formula; space group; case; theory; remark; Pd-105 anisotropic hf coupling b (A_parallel = a_iso + 2b) [MHz]
monoclinic zirconium dioxide; No. 14; Pd_{Zr} center, charge +1, spin 1/2, about C1 symmetry, nucleus: Pd with 6 O at 1.94 to 2.11 Å, part of the defect, 2.0 Å from the atom with the most spin; DD-PBE0 on HSE06 geometries; "transition-metal guests' couplings missed their lab check; a lower, rearranged state exists; the orbital term is left out, and may be large"; 4.53
wurtzite GaN; P63mc; Pd on Ga's site, charge +1, spin 1, about C3v symmetry, nucleus: Pd with 4 N at 1.97 to 2.06 Å, part of the defect and with the most spin; PBEsol on HSE06 geometries; "transition-metal guests' couplings missed their lab check; the orbital term is left out, and may be large"; 17.6
zinc-blende gallium(III) phosphide; -; Pd_{Ga} center, charge 0, spin 3/2, about Td symmetry, nucleus: Pd with 4 P at 2.36 Å, part of the defect and with the most spin; PBEsol on HSE06 geometries; "transition-metal guests' couplings missed their lab check; the ground state is unsure; the orbital term is left out, and may be large"; 0.00
rutile titania; -; Pd_{Ti} center, charge +1, spin 1/2, about C1 symmetry, nucleus: Pd with 6 O at 1.94 to 1.98 Å, part of the defect, 1.94 Å from the atom with the most spin; HSE; "transition-metal guests' couplings missed their lab check; a lower, rearranged state exists; the orbital term is left out, and may be large"; 5.64